Computed values

Q: What does r²SCAN give for V2MoRh [Cmcm]?
A: The log moment slope with log volume is 4.59 and the hydrostatic bulk modulus is 229 GPa.

Task: estimate the r²SCAN+U result for V4O9 [Pnma].
Answer: log moment slope with log volume 0.18 and hydrostatic bulk modulus 110 GPa

Task: estimate the r²SCAN result for τ-boride Al<sub>2</sub>Co<sub>21</sub>B<sub>6</sub>.
Answer: log moment slope with log volume 1.30 and hydrostatic bulk modulus 232 GPa

Task: estimate the r²SCAN result for Sn<sub>6</sub>Fe<sub>4</sub>Sr [Fmm2, orthorhombic].
Answer: log moment slope with log volume 0.72 and hydrostatic bulk modulus 66.3 GPa

Q: What does r²SCAN give for CoInSn [Fddd]?
A: The log moment slope with log volume is 8.58 and the hydrostatic bulk modulus is 72.9 GPa.

Task: estimate the r²SCAN result for La5Al2Bi [I4/mcm].
Answer: log moment slope with log volume 1.74 and hydrostatic bulk modulus 42.0 GPa

Q: What does r²SCAN+rVV10 give for VNb<sub>2</sub>Te<sub>2</sub>Se<sub>4</sub> [P3m1, trigonal]?
A: The log moment slope with log volume is 0.76 and the hydrostatic bulk modulus is 30.1 GPa.

Q: What does r²SCAN+rVV10 give for VBa<sub>5</sub>N<sub>5</sub> [C2/m, monoclinic]?
A: The log moment slope with log volume is 1.79 and the hydrostatic bulk modulus is 29.0 GPa.